Computed values

crystal  symmetry  system  method  remark  result
Ta3Pt4  -  (110) film, about 7 Å thick, with Ti for the outermost Ta  PBEsol  -  vacuum work function 4.77 eV
trigonal NbSn4S6Se4  P3m1  P substituting for Se (site 3 of 4), 1/12 substitution  r2SCAN+D3(BJ)  -  a-axis lattice constant 3.656 Å; cell length c 30.28 Å; mean distance between the dopant and its 3 nearest neighbours 2.584 Å; atomic volume change ΔΩ/Ω_0 -0.511 %
tetragonal ScBiSe  P4/nmm  (110)-oriented surface, t_film = 8.1 Å  HSE06  -  calculated energy gap 0.00 eV
cubic Fr3IrF6  Fm-3m  -  r2SCAN  -  effective mass of electrons 0.38 m0
tetragonal Y2VAsO8  I-4m2  (100)-oriented surface, t_film = 3.5 Å  PBEsol  -  surface energy 0.68 J m-2
Sc2Co3Al  -  (10-10) surface slab, approximately 9 Å thick, indexed in the unit cell of the ordered structure  PBEsol+DMFT  -  calculated energy gap 0.00 eV
monoclinic NaLiMn3Te4  Cm  -  SCAN  doubtful: it includes the strain energy of another functional's geometry  excess enthalpy over a mechanical mixture of Cm Na2Mn3Te4 and Cm Li2Mn3Te4 -10.12 meV per atom
trigonal CsFeMo2O8  P-3  neutral Li interstitial, supercell of 36 atoms  r2SCAN  not the ground state  max. displacement of host atoms 0.314 Å
Ge2STe  R3m  neutral Te-on-Ge antisite (6-fold site), 28-atom cell, from the pure elements  PET-OMAD-S (machine-learned potential)  -  ΔE_f 1.03 eV
monoclinic Ca3Zn2Si4  C2/m  -  PBEsol  -  formation energy from the elements -0.48 eV atom⁻¹
Cs4Sb2O5  Cm  -  PBEsol  -  a-axis lattice constant 10.57 Å; unit-cell parameter b 6.898 Å; cell length c 8.128 Å
tetragonal LaPtAuSi2  P4/nmm  (100)-oriented surface, t_film = 12.9 Å  HISS+SOC  doubtful: it includes the strain energy of another functional's geometry  surface energy 1.51 J m-2
tetragonal WGe2  I4/mmm  Zr substituting for W, 1/9 substitution  rVV10  -  DOS within ~0.4 eV of E_F 0.300 states/eV per atom
anticotunnite Li2O  -  (001)-oriented surface, t_film = 11.7 Å  rev-vdW-DF2  doubtful: it includes the strain energy of another functional's geometry  surface energy 0.79 J m-2
monoclinic ordered Ge0.75Si0.25  C2  neutral vacant Ge site (site 3 of 5), supercell of 24 atoms, under germanium-rich conditions  MS1  doubtful: it includes the strain energy of another functional's geometry  ΔE_f 2.33 eV
cubic Fe12PtPd3  Im-3m  -  PBEsol+DMFT  -  largest screened d-shell local moment in the paramagnetic phase 2.091 μ_B; largest instantaneous d-electron local moment 2.542 μ_B